Calculated properties

Within r2SCAN+rVV10, bis(acetylacetonato)dicarbonylruthenium adsorbed on a full inhibitor layer of (dimethylamino)trimethylsilane (bound by SiMe3(NMe2) + H* → SiC3H9* + C2H7N; 2.8 per nm²), less one molecule per cell, on OH-terminated amorphous SiO₂ (4.1 OH nm⁻²) (surface cell area 1.45 nm²) (remark: crowded by its periodic images; one patch of a glass that a learned potential made; the slab has a lower form) is found to have a shortest distance from the molecule's H to the surface's Si of 2.98 Å, a height of the precursor's Ru above the undisturbed layer's top heavy atom of 2.8 Å and a net Bader charge of the adsorbed molecule of 0.00 e. H2 adsorbed on N-MoF₅* on amorphous Si₃N₄ (4.3 NH₂ nm⁻², 4.3 NH nm⁻²) formed from MoF₆ and N-H* by HF elimination (surface cell area 1.16 nm²) was studied in r2SCAN+rVV10 (remark: one patch of a glass that a learned potential made; the precursor's own reaction is doubtful; the slab has a lower form), where its shortest distance from the molecule's H to the surface's Si equals 3.14 Å and its net Bader charge of the adsorbed molecule equals 0.00 e.